Computed values

formula & system & theory & remark & isotropic hyperfine coupling constant a_iso of ⁹⁹Tc [MHz] & ⁹⁹Tc dipolar hyperfine constant b (A∥ = a + 2b) [MHz] \\
\hline
rutile titanium(IV) oxide & Tc substituting for Ti (TcTi), charge 0, spin 3/2, about D2h symmetry, nucleus: Tc with 6 O at 1.99 to 2.00 Å, part of the defect and with the most spin & PBEsol on HSE06 geometries & transition-metal guests' couplings missed their lab check; the orbital term is left out, and may be large & -203 & 4.09 \\
bixbyite diindium trioxide & Tc substituting for In (TcIn), charge +2, spin 1, on the In site with 6 O at a mean 2.19 Å, about C2 symmetry, nucleus: Tc with 6 O at 1.90 to 2.13 Å, part of the defect and with the most spin & hybrid DFT (HSE06) & transition-metal guests' couplings missed their lab check; the orbital term is left out, and may be large & -319 & 44.4 \\